{"formula": "non-crystalline In–Ga–Zn oxide with [In]:[Ga]:[Zn] = 3:1:1", "case": "O atom (bonded to 1 In and 3 Zn; 3.16 Å from the defect) at interstitial H (charge -1; as a hydroxyl; nearest metals In at 2.5 Å, Zn at 2.7 Å, In at 2.7 Å, In at 2.8 Å and In at 3.1 Å)", "xc": "r2SCAN", "remark": "such values missed their lab check; a learned potential made the glass; it may ionize in a larger cell; metals trap two of the electrons, and in HSE06 such forms are almost never as stable as charge +1; includes a lasting rearrangement of the glass", "C_Q(¹⁷O) [MHz]": -3.32, "η (EFG)": 0.81}